Calculated properties

Within PBE, a two-dimensional crystal of zinc(II) chloride (biaxially strained in plane by +1%) is found to have a calculated E_gap of 4.40 eV.
Within PW91, ordered Ta0.5Nb0.5N in P-6 (biaxially strained by +1.5% in the (0001) plane) is found to have a calculated E_gap of 0.00 eV.